Simulation summary

formula  system  theory  remark  result
otherwise H-covered Si(001)-2×1  reaction GeH3* + H* → GeH2* + H2(g) (elimination from an adsorbed fragment; the group's H leaves with the other site's H) at neighbouring atoms of two dimers in one row (Ge-GeH3 and Ge-H), 2.36 nm² cell  transition-state theory on HSE06-D3(BJ)//r²SCAN+rVV10  not checked against measurements  log10 of k in 1/s for the activated step at a temperature of 400 °C -1.6; log10 of k in 1/s for the activated step at a temperature of 600 °C 2.1; log10 of k in 1/s for the activated step at a temperature of 800 °C 4.5; log10 of k in 1/s for the activated step at a temperature of 1000 °C 6.2
Ge(100)-(2×1) with each dimer carrying SH on one atom and H on the other, SH always on the same side of the row  reaction S-H* + Hf(NMe2)4 → S-Hf(NMe2)3* + HNMe2 (first ligand exchange), in-plane supercell area 1.28 nm²  transition-state theory on ωB97M-V//r²SCAN+rVV10  r2SCAN+rVV10 missed its lab check on barriers; a barrierless path may exist; the reference surface relaxed to a lower form  log10(k/s⁻¹) from the adsorbed state at 100 °C 11.0; log10(k/s⁻¹) from the adsorbed state at 200 °C 11.3; log10(k/s⁻¹) from the adsorbed state at 300 °C 11.5; log10(k/s⁻¹) from the adsorbed state at 400 °C 11.7
otherwise uncovered Si$_{0.25}$Ge$_{0.75}$(001)-2×1, commensurate with the silicon lattice at −3.0% strain  reaction Cl* + H* → HCl(g) (recombinative desorption) at the two atoms of one dimer (Si-Cl and Si-H), in-plane supercell area 2.36 nm²  transition-state theory on r²SCAN+rVV10  this method missed its lab check on barriers; one random arrangement of the alloy; the products lie above the transition state; the saddle may be that of another motion  log10 of k in 1/s for the activated step at a temperature of 300 °C -7.5; log10 of k in 1/s for the activated step at a temperature of 400 °C -4.2; log10 of k in 1/s for the activated step at a temperature of 500 °C -1.7
α-cristobalite SiO2(101) with 4.9 single silanols per nm²  reaction O-SiMe3* + H2O2 → O-SiMe2(OMe)* + H2O (oxidant's insertion; following O-H* + SiMe3(NMe2) → O-SiMe3* + HNMe2; the grafted Si is bonded to one O of the surface), 1.63 nm² cell  transition-state theory on r²SCAN+rVV10  not checked against measurements  log10(k/s⁻¹) from the adsorbed state at 300 °C 0.6; log10(k/s⁻¹) from the adsorbed state at 400 °C 2.2
otherwise H-terminated 4H-SiC(000$\bar{1}$) with bilayer steps  reaction SiH2Cl* + H* → SiH2* + HCl(g) (elimination from an adsorbed fragment; the group's Cl leaves with the other site's H, and its Si atom bonds to that site) at an atom of a step's edge and the lower terrace's nearest (Si-SiH2Cl and C-H), in-plane supercell area 2.62 nm²  transition-state theory on ωB97M-V//r²SCAN+rVV10  not checked against measurements  log10 of k in 1/s for the activated step at a temperature of 1100 °C 1.9; log10 of k in 1/s for the activated step at a temperature of 1350 °C 3.6; log10 of k in 1/s for the activated step at a temperature of 1600 °C 4.9
otherwise H-saturated Si(001)(2×1)  reaction GeH3* + H* → GeH2* + H2(g) (elimination from an adsorbed fragment; the group's H leaves with the other site's H) at neighbouring atoms of two dimers in one row (Si-GeH3 and Si-H), in-plane supercell area 2.36 nm²  transition-state theory on ωB97M-V//r²SCAN+rVV10 with a CCSD(T) cluster correction  not checked against measurements  log10 of k in 1/s for the activated step at a temperature of 400 °C -10.2; log10 of k in 1/s for the activated step at a temperature of 600 °C -4.9; log10 of k in 1/s for the activated step at a temperature of 800 °C -1.5; log10 of k in 1/s for the activated step at a temperature of 1000 °C 0.8
β-Si3N4(0001) with 6.0 NH2 and 6.0 NH per nm²  reaction N-H* + SiH2(NHtBu)2 → N-SiH(NHtBu)2* + H2 (first ligand exchange), 1.50 nm² cell  transition-state theory on HSE06-D3(BJ)//r²SCAN+rVV10  r2SCAN+rVV10 missed its lab check on barriers; a higher saddle may lie on the way  log10(k/s⁻¹) from the adsorbed state at 100 °C -4.3; log10(k/s⁻¹) from the adsorbed state at 200 °C -0.8; log10(k/s⁻¹) from the adsorbed state at 300 °C 1.4; log10(k/s⁻¹) from the adsorbed state at 400 °C 3.0
clean GaAs(110)  reaction Be (adatom) + Ga (top layer) → Be (top layer) + Ga (adatom) (an adatom's exchange into the top layer), 1.35 nm² cell  transition-state theory on ωB97M-V//r²SCAN+rVV10  not checked against measurements  log10 of k in 1/s for the activated step at a temperature of 400 °C 9.8; log10 of k in 1/s for the activated step at a temperature of 550 °C 10.3; log10 of k in 1/s for the activated step at a temperature of 700 °C 10.7